{"compound": "a-In-Ga-Zn-O (In:Ga:Zn = 4:2:3) containing an F_i defect", "system": "site-averaged value", "method": "HSE06", "remark": "a learned potential made the glass; not checked against measurements; a lower hop is often missed; one hop doesn't show how mobile it is", "lowest Em for one F hop, q = -1 [eV]": 1.36}
{"compound": "In2O3 (amorphous)", "system": "O atom (bonded to 4 In at 2.13 to 2.46 Å), quenched structure 7, no defects", "method": "r2SCAN", "remark": "such values missed their lab check; a learned potential made the glass; the sign means little, as η is near 1", "electric quadrupole coupling constant C_Q of the O-17 nucleus [MHz]": -2.15, "asymmetry parameter of the nuclear quadrupole interaction": 0.93}